First-principles data

When the (101̄0) facet of hexagonal CaPt₂ [P6₃/mmc] (film thickness 4.6 Å) is calculated with SOGGA (remark: doubtful: it includes the strain energy of another functional's geometry), the γ_surf is 1.53 J m-2.
When the (110) surface of IrIn3 [Pnma] (8.3 Å film) is calculated with vdW-DF-C09 (remark: doubtful: it includes the strain energy of another functional's geometry), the γ_surf is 1.16 J m-2.
When the (100) facet of tetragonal BaScSi [P4/nmm] (film thickness 4.8 Å) is calculated with r²SCAN, the γ_surf is 0.76 J m-2.
We ran PBEsol on the (110) surface of HfTiMoCo [F-43m] (4.4 Å film) and found that its γ_surf is 2.25 J m-2.
When the (001) facet of orthorhombic Pt₂Cu [Pnma] (film thickness 12.2 Å) is calculated with HSE06 (remark: doubtful: it includes the strain energy of another functional's geometry), the γ_surf is 1.69 J m-2.
When the (110) facet of tetragonal ScVFe₂ [P4/mmm] (film thickness 10.3 Å) is calculated with vdW-DF3-opt2, the γ_surf is 2.34 J m-2.
We ran HSEsol on the (101̄1) facet of hcp elemental ruthenium [P6₃/mmc] (film thickness 6.1 Å) (remark: doubtful: it includes the strain energy of another functional's geometry) and found that its γ_surf is 3.69 J m-2.
We ran LDA on the (110) facet of orthorhombic ordered Sn₀.₅Si₁.₅GeC [Fmm2] (film thickness 4.9 Å) (remark: doubtful: it includes the strain energy of another functional's geometry) and found that its γ_surf is 0.76 J m-2.
When the (110) facet of orthorhombic AuGa [Pnma] (film thickness 7.8 Å) is calculated with HSE06 (remark: doubtful: it includes the strain energy of another functional's geometry), the γ_surf is 0.82 J m-2.
We ran HSE06 on the (100) facet of tetragonal LaPt₂Zn₂ [I4/mmm] (film thickness 4.0 Å) (remark: doubtful: it includes the strain energy of another functional's geometry) and found that its γ_surf is 1.16 J m-2.
We ran SevenNet-l3i5 (machine-learned potential) on the (110) facet of orthorhombic ordered Mg₀.₂₅Zn₀.₇₅O [Cmcm] (film thickness 11.0 Å) and found that its γ_surf is 0.73 J m-2.
We ran r²SCAN on the (11-20) surface of AuSn2Sb [R3m] (6.2 Å film) and found that its γ_surf is 0.44 J m-2.
We ran SCAN+rVV10 on the (112̄0) facet of rhombohedral Ag₄Al₃ [R3m] (film thickness 5.8 Å) (remark: doubtful: it includes the strain energy of another functional's geometry) and found that its γ_surf is 1.18 J m-2.
We ran HSE06 on the (110) facet of tetragonal NbNi [P4/mmm] (film thickness 7.6 Å) (remark: doubtful: it includes the strain energy of another functional's geometry) and found that its γ_surf is 2.42 J m-2.
When the (112̄0) facet of rhombohedral BaMgAuZn [R3m] (film thickness 7.0 Å) is calculated with r²SCAN, the γ_surf is 0.69 J m-2.
We ran PBEsol on the (110) facet of orthorhombic LaZn₄ [Cmcm] (film thickness 10.6 Å) and found that its γ_surf is 1.09 J m-2.
When the (100) facet of tetragonal Sc₄AsSe₃ [I4/mmm] (film thickness 5.4 Å) is calculated with PBEsol, the γ_surf is 0.53 J m-2.
When the (010) facet of monoclinic rubidium bisulfide [P2₁/m] (film thickness 20.2 Å) is calculated with r²SCAN+D3(BJ), the γ_surf is 0.29 J m-2.
We ran r²SCAN on the (010) facet of orthorhombic IrSbS [Pca2₁] (film thickness 12.0 Å) and found that its γ_surf is 1.61 J m-2.
When the (100) facet of monoclinic ordered Ga₀.₆Al₀.₄Sb [C2] (film thickness 4.8 Å) is calculated with SOGGA (remark: doubtful: it includes the strain energy of another functional's geometry), the γ_surf is 0.84 J m-2.
We ran LDA on the (101̄0) facet of hexagonal Y₃NiSn₅ [P6̄2m] (film thickness 13.3 Å) (remark: doubtful: it includes the strain energy of another functional's geometry) and found that its γ_surf is 0.72 J m-2.
When the (010) facet of monoclinic PbSnSSe [P2₁/m] (film thickness 8.4 Å) is calculated with TM (remark: doubtful: it includes the strain energy of another functional's geometry), the γ_surf is 0.25 J m-2.
When the (100) facet of orthorhombic MgCd₂O₃ [Cmc2₁] (film thickness 15.8 Å) is calculated with vdW-DF3-opt2 (remark: doubtful: it includes the strain energy of another functional's geometry), the γ_surf is 1.03 J m-2.
When the (101̄0) facet of trigonal FeCo₃ [P3̄m1] (film thickness 8.5 Å) is calculated with MEAM (force field), the γ_surf is 2.02 J m-2.
When the (100) facet of monoclinic Pd₅Au₇ [C2/m] (film thickness 12.8 Å) is calculated with PBEsol, the γ_surf is 1.52 J m-2.
When the (110) facet of tetragonal Mg₅Pd₄In₄ [I4/m] (film thickness 8.6 Å) is calculated with HSE06 (remark: doubtful: it includes the strain energy of another functional's geometry), the γ_surf is 0.75 J m-2.
When the (110) facet of tetragonal Cs₄CrTe₄ [I4̄2m] (film thickness 21.2 Å) is calculated with BEEF-vdW (remark: doubtful: it includes the strain energy of another functional's geometry), the γ_surf is 0.24 J m-2.
We ran r²SCAN on the (100) surface of YNi2Al2 [I4/mmm] (8.1 Å film) and found that its γ_surf is 1.60 J m-2.
When the (100) facet of tetragonal RhCo₂Ni [I4/mmm] (film thickness 5.4 Å) is calculated with SevenNet-l3i5 (machine-learned potential), the γ_surf is 2.45 J m-2.
When the (010) surface of HfNb2MoC4 [C2/m] (7.9 Å film) is calculated with HSE06 (remark: doubtful: it includes the strain energy of another functional's geometry), the γ_surf is 3.21 J m-2.
When the (110) facet of cubic ScZrIrAg [F4̄3m] (film thickness 4.7 Å) is calculated with r²SCAN, the γ_surf is 1.29 J m-2.
We ran r²SCAN+D3(BJ) on the (110) surface of fergusonite LuNbO4 [C2/c] (9.3 Å film) (remark: doubtful: it includes the strain energy of another functional's geometry) and found that its γ_surf is 1.47 J m-2.